DFT results

At the DFT-PBEsol level, the InPtSn (010) surface in #59 (6.8-Å-thick slab) shows a surface energy of 0.9 J/m2.
At the DFT (LDA) level, the CSZr2 MAX phase (11-20) surface (6.8-Å-thick slab) shows a work function of 3.7 eV.
At the DFT-PBE level, an O dopant on a F site in F2HIn in #123 (6.25% O-doped) (remark: doubtful) shows a largest spin moment on one atom of 0.717 μB.
According to DFT-PBE, a sheet of HfTaSe2Te2 in Pm (2 layers) has a density of states within about 0.2 eV of the Fermi level of 0.490 states/eV per atom.
At the PET-MAD-S 1.6 (machine-learned potential) level, a Ge dopant on an Al site (site 1 of 4) in Al8Mo3 in #12 (on 1 of 24 sublattice sites) shows a substitution energy of 0.6 eV.
At the r2SCAN+SOC level, the (111) surface of α′-Ag3In in Pm-3m (7.3 Å film) shows a work function of 4.3 eV.
According to PBE0, BrCu2I in #115 has a calculated band gap of 3.1 eV.
At the SevenNet-l3i5 (machine-learned potential) level, AsNb4P3 in #5 shows a shear modulus (Hill average) of 96.67 GPa, a Young's modulus (Hill average) of 247.5 GPa, a highest zone-centre vibration of the computed cell of 366.4 cm⁻¹ and an energy of mixing from NbP and NbAs in the I41md structure of -1.451 meV/atom.
According to PBE+D3, a neutral P vacancy in CuAu-ordered InGaP2 in P-4m2 (32-atom cell) (remark: doubtful: the moment doesn't fit the electron count, so bands are partly filled on this k-mesh) has a net spin moment of the cell of 0.584 μB and a largest spin moment on one atom of 0.049 μB.
Experimentally, N4Si3 (phase not stated) has a mean surface energy of 1.8 J/m² (powder, clean, not oxidised). At the DFT-r2SCAN level, the beta-N4Si3 (0001) surface (5.8-Å-thick slab) shows a surface energy of 2.9 J/m2.
At the DFT-PBE level, Ni2SiTeY2 in #160 shows a volume of 20 Å³/atom.
According to PET-MAD-S 1.6 (machine-learned potential), Ca4TeSe3 in Pm-3m has a volume of 28 Å³/atom.
At the DFT (LDA) level, the zincblende CdTe (110) surface (13.6-Å-thick slab) shows a mean distance to the nearest neighbour of 2.751 Å, a distance between the film's outermost nuclei of 11.83 Å and a shortest distance between two atoms of 2.734 Å.
According to DFT-r2SCAN, the Ni2Si2Y (100) surface in #139 (7.9-Å-thick slab) has a surface energy of 1.9 J/m2.
According to r2SCAN+D4, a film with its surfaces parallel to the (110) planes of AsIn (t ≈ 9 Å, outermost As atoms replaced with P) has an ionization potential of 5.3 eV.
According to DFT-PBE, AlBi3Ga2 in #156 (remark: doubtful) has a density of states within about 0.4 eV of the Fermi level of 0.101 states/eV per atom.
According to PET-OMat-S+D3(BJ) (machine-learned potential), Ag4Al3GaSe4Te4 in #5 has a volume of 27 Å³/atom.
At the DFT-PBE level, the neutral Al vacancy in Al2AsP in #115 (32-atom supercell) shows a mean outward shift of the defect site's first shell of neighbours of -0.075 Å and a largest shift of a host atom of 0.195 Å.
At the BLYP level, neutral Ag on the As site (next to 3 Ag) in AgAs2PtSr2 in #187 (24-atom supercell) (remark: doubtful: the average over energy may be far from the value at the Fermi level itself, and can even change the other way) shows a density of states within about 0.4 eV of the Fermi level of 0.274 states/eV per atom.
According to DFT (LDA), a neutral O vacancy (next to 2 Ir and 1 Ti) in TiIrO4 in Cmmm (24-atom cell) has a density of states within about 0.4 eV of the Fermi level of 0.424 states/eV per atom.
At the vdW-DF-cx level, the Ge2N2O (110) surface in #36 (14.8-Å-thick slab) (remark: doubtful: it includes the strain energy of another functional's geometry) shows a surface energy of 1.4 J/m2.
According to DFT-PBEsol, the (0001) surface of SnO2 in P3121 (8.3 Å film) has a mean distance to the nearest neighbour of 1.955 Å, a distance between the film's outermost nuclei of 6.115 Å and a shortest distance between two atoms of 1.921 Å.
According to DFT-PBEsol, the (001) surface of rutile GeO2 in P42/mnm (11.6 Å film) has an electron affinity of 6.3 eV.
According to PET-OMat-S (machine-learned potential), the rocksalt LaS (001) surface (8.7-Å-thick slab) has a surface energy of 0.5 J/m2.